| compound | functional | remark | n-type barrier height [eV] | p-type barrier height [eV] |
|---|---|---|---|---|
| Ac(110) contact on ScAlN2(110) [wurtzite (10-10)] | r2SCAN+rVV10 with HSE06 band edges | this method failed a lab check: a barrier's change between two metals on one substrate | 1.32 | 2.89 |